DFT results

With PBEsol, we obtain for Bi substituting for Sn in a sheet of ZrSnS4 (1 in 6) a WF of 6.55 eV.

With r2SCAN, we obtain for InTi3N (space group C2/m) a volume of 15.0 Å³/atom.

Calculations on the (010) facet of Al5CuPtSr (space group Imm2) (7.3 Å film) with BEEF-vdW (remark: doubtful) yield a density of states within about 0.2 eV of the Fermi energy of 0.586 states/eV per atom.

With r2SCAN, we obtain for Sc6GeTe2S3 (space group C2) a density of states within about 0.4 eV of the Fermi energy of 0.473 states/eV per atom, a shear modulus (VRH average) of 48.77 GPa, a Hill Young's modulus EH of 121.7 GPa, a Sc6GeS5–Sc6GeTe5 mixing energy (C2/m endmembers as reference) of 71.67 meV atom⁻¹, a Poisson's ratio from the Hill-averaged bulk and shear moduli of 0.248 and a longitudinal wave speed cL in a polycrystal of 5.632 km s⁻¹.

Calculations on the (11-20) facet of Al2In2NP3 (space group P3m1) (3.8 Å film) with r2SCAN yield a conduction band minimum below the vacuum level of 3.42 eV.

Calculations on InZn4Ag3La2 (space group P-4m2) with BEEF-vdW yield a density of states within about 0.4 eV of the Fermi energy of 0.719 states/eV per atom.

Calculations on Ga4Rh2IrSr (space group R-3m) with PET-MAD-S 1.6 (machine-learned potential) yield a C44 of 47.77 GPa, a Poisson's ratio from the Hill-averaged bulk and shear moduli of 0.294, a longitudinal wave speed cL in a polycrystal of 4.291 km s⁻¹, a S-wave velocity of the polycrystalline material of 2.318 km s⁻¹ and a Debye characteristic temperature from elastic data of 295.3 K.

With HSE06, we obtain for strontium nitride hydride (space group R-3m) a lattice parameter a of 3.800 Å, a cell length c of 18.98 Å, a density of 3.994 g cm⁻³, a ⟨dNN⟩ of 2.644 Å and a closest atom–atom distance of 2.577 Å.

With TM, we obtain for the (10-11) surface of AlB2-type CrB2 (space group P6/mmm) (5.8 Å film) a total magnetic moment per atom of 0.09 μB per atom.

With PBEsol, we obtain for Cu4LiNi7 (space group Pmm2) a theoretical band-gap energy of 0.00 eV.

Calculations on C-site Cl in α-titanium aluminum carbide 312 (1 in 16) with PBEsol yield a density of states within about 0.4 eV of the Fermi energy of 0.367 states/eV per atom.

Calculations on W-site Nb in Pd4MoW (space group P4/mmm) (1 in 9) with MACE-MPA-0 (machine-learned potential) yield a substitution energy E_sub of -0.70 eV.